DFT results

[DFT (r2SCAN)] (0 0 1)-oriented BaCuSe3Sn surface (P21/m, monoclinic), thickness t = 8.6 Å: density of states within about 0.2 eV of the Fermi level = 0.596 states/eV per atom
[r²SCAN+D3(BJ)-ATM] Mg6Pd5Sn (Immm, orthorhombic): density of states within about 0.4 eV of the Fermi level = 0.313 states/eV per atom
[DFT (PBEsol)] Co3Ag2Cu2 (I4mm), (100) surface, 4.0 Å film: work function = 4.35 eV
[PET-OMat-S (machine-learned potential)] perovskite LaNO2Zr, S incorporated on the N sublattice, site fraction 1/8: substitution energy = 0.24 eV
[DFT (PBEsol)] BiHf2Pd9 (P4/mmm, tetragonal), neutral C interstitial, 24-atom host supercell: density of states within about 0.4 eV of the Fermi level = 0.414 states/eV per atom
[DFT (PBEsol)] (1 1 0)-oriented CoGaIrSc surface (F-43m, cubic), thickness t = 6.4 Å: work function = 4.15 eV
[DFT (PBEsol)] RuO2 (Pa-3): density of states within about 0.4 eV of the Fermi level = 0.542 states/eV per atom
[mBEEF] CsK2CoO2 (I4/mmm), Rb substituting for Cs, 1 in 5 (remark: doubtful: it includes the strain energy of another functional's geometry): substitution energy = 0.02 eV